crystal, space group, theory, remark, mixing energy relative to Rb2CuAuI6 and Rb2CuAuBr6 in the I4/mmm structure [meV/atom]
Rb2CuAuIBr5, Fmm2, TPSS, doubtful: it includes the strain energy of another functional's geometry, -3.580